Crystal; Case; Theory; Remark; Shortest bond length P-Cl [Å]; Longest bond length P-Cl [Å]; Bond length P-O (to the surface) [Å]; Bond length P-Ir (to the surface) [Å]; Height above the adsorbate-free surface's top heavy atom [Å]
Ir(111)-(2×2)-O (θ = 1/4, fcc sites); "P atom (in Cl2P; bonded to 2 Cl, and to O and Ir of the surface) of reacted PCl3 (split into Cl2P (on Ir and O) and Cl (on Ir)), 0.98 nm⁻² coverage"; r2SCAN+rVV10; other products may be lower; 2.01; 2.18; 1.53; 2.23; 0.9